Calculated properties

crystal  space group  case  theory  result  experimental value
ScFe2Ga4  I4/mmm  at 6 GPa  MS1  average DOS within approximately ±0.2 eV of the Fermi level 0.359 states/eV per atom; spin polarization around the Fermi energy -2.08 %; maximum site-projected spin moment 1.825 μ_B  -
ordered NbSSe$_{0.5}$Te$_{0.5}$  -  two-dimensional crystal  TASK  average DOS within approximately ±0.2 eV of the Fermi level 0.604 states/eV per atom  -
MnNi6Ga  P-6m2  -  DFT (PBEsol)  average DOS within approximately ±0.2 eV of the Fermi level 1.157 states/eV per atom; spin polarization around the Fermi energy -25.45 %; maximum site-projected spin moment 3.068 μ_B  -
La$_{3}$Ni$_{2}$Sn$_{7}$  Cmmm  -  SevenNet-l3i5 (machine-learned potential)  cell volume per atom 25.1 Å³ per atom  -
NiS2  P63mc  -3.6% uniaxial strain along [11-20], other dimensions held  HISS  computed energy band gap 0.00 eV  unstrained NiS2 (pyrite, Pa-3): band gap = 0.3 eV
HfWSe$_{4}$  P2/m  under biaxial strain of +2.25% in the (001) plane, other dimensions fixed  HSE06 hybrid DFT  computed energy band gap 0.00 eV  -
HgAs2  Pna21  on the lattice of ZnAs2  HSE06 hybrid DFT  electron band mass 0.13 m₀  -
W$_{3}$VS$_{6}$Se$_{2}$  P3m1  -  rVV10  average DOS within approximately ±0.4 eV of the Fermi level 0.145 states/eV per atom; spin polarization around the Fermi energy -27.61 %; maximum site-projected spin moment 0.805 μ_B  -